Simulation summary

1. BAs (F-43m) with Te on 3.12% of the As sites (1.1×10²¹ cm⁻³), periodic array of neutral dopants, at the undoped r2SCAN lattice, no spin-orbit coupling: LAK on r2SCAN geometries (remark: not checked against measurements) EF relative to the CB edge (undoped host, rigid bands, equal number of added electrons) 0.292 eV, DOS at the Fermi level in the rigid-band approximation (undoped host, same electron density) 6.6e+21 per eV per cm³
2. Zn₂SnO₄ (P₄₁₂₂) with 6.25% of the Zn sites occupied by Ga (1.5×10²¹ cm⁻³), periodic supercell, dopant charge state q = 0, site next to 6 O, undoped r2SCAN cell parameters, site point group 2, SOC not included: LAK on r2SCAN geometries (remark: not checked against measurements; another form is close in energy, and other methods may prefer it) height of the Fermi level above the conduction band bottom in the undoped crystal with the same free-electron density and a uniform neutralising background 1.366 eV
3. GaN:Zr (P63mc, [Zr] = 1.2×10²¹ cm⁻³, 2.78% of Ga sites), periodic dopants in charge state q = 0, undoped lattice parameters from r2SCAN, w/o SOC: r²SCAN (remark: not checked against measurements) height of the Fermi level above the conduction band bottom in the undoped crystal with the same free-electron density and a uniform neutralising background 1.343 eV
4. R3m InGaZnO₄ with Tl substituted for 6.25% of the Zn atoms (7.7×10²⁰ cm⁻³), layered Ga/Zn ordering, periodically repeated neutral impurities, r2SCAN lattice of the pure host crystal, spin-orbit coupling not included: LAK on r2SCAN geometries (remark: not checked against measurements; the Fermi level is uncertain) height of the Fermi level above the conduction band bottom 0.815 eV
5. SrTiO₃ in the cubic Pm-3m structure with 6.25% of the Ti atoms replaced by Sb (1.0×10²¹ cm⁻³), periodic dopants in charge state q = 0, undoped lattice parameters from r2SCAN, w/o SOC: LAK on r2SCAN geometries (remark: not checked against measurements; forms that distort the whole host were lower) height of the Fermi level above the conduction band bottom in the undoped crystal with the same free-electron density and a uniform neutralising background 0.149 eV
6. MgZnO₂ (Pmc2₁) with 12.5% Al substitution for Mg (2.6×10²¹ cm⁻³), ordered alloy, periodically repeated neutral dopants, lattice constants fixed at the undoped r2SCAN values, no SOC: HSE06 on r2SCAN geometries (remark: not checked against measurements) height of the Fermi level above the conduction band bottom in the undoped crystal with the same free-electron density and a uniform neutralising background 1.692 eV
7. AlSb (F-43m) with Te on 3.12% of the Sb sites (5.4×10²⁰ cm⁻³), periodic array of neutral dopants, at the undoped r2SCAN+rVV10 lattice, no spin-orbit coupling: LAK on r2SCAN geometries (remark: not checked against measurements; the sampled k-points may miss some valleys) height of the Fermi level above the conduction band bottom in the undoped crystal with the same free-electron density and a uniform neutralising background 0.173 eV
8. selenium-doped P6₃mc InN with 2.78% substitution on the nitrogen sublattice (8.9×10²⁰ dopant atoms/cm³), periodic dopants in charge state q = 0, undoped lattice parameters from r2SCAN, w/o SOC: LAK on r2SCAN geometries (remark: not checked against measurements) height of the Fermi level above the conduction band bottom 1.503 eV
9. O-site-doped In₂O₃ (Ia-3) with [Br]/([Br] + [O]) = 2.08% (9.5×10²⁰ cm⁻³), periodic dopants in charge state q = 0, undoped lattice parameters from r2SCAN, w/o SOC: HSE06 on r2SCAN geometries (remark: not checked against measurements) height of the Fermi level above the conduction band bottom 1.219 eV
10. CdTe (F-43m) with Cl replacing 1.56% of the Te atoms (2.3×10²⁰ cm⁻³), ordered neutral dopants, r2SCAN+rVV10 lattice parameters of the pristine host, spin-orbit coupling neglected: TASK on r2SCAN geometries (remark: not checked against measurements) height of the Fermi level above the conduction band bottom 0.624 eV
11. Zn2SnO4 (P4122) with Si on 6.25% of the Zn sites (1.5×10²¹ cm⁻³), periodic array of neutral dopants, site beside 4 O, at the undoped r2SCAN lattice, site symmetry 2, no spin-orbit coupling: r²SCAN (remark: not checked against measurements; another form is close in energy, and other methods may prefer it) height of the Fermi level above the conduction band bottom in the undoped crystal with the same free-electron density and a uniform neutralising background 1.934 eV
12. In₂O₃:Br (Ia-3, 4.17% of O sites, [Br] = 1.9×10²¹ cm⁻³), periodic dopants in charge state q = 0, undoped lattice parameters from r2SCAN, w/o SOC: LAK on r2SCAN geometries (remark: not checked against measurements) EF relative to the CB edge (undoped host, rigid bands, equal number of added electrons) 1.654 eV, DOS at the Fermi level in the rigid-band approximation (undoped host, same electron density) 2.4e+21 per eV per cm³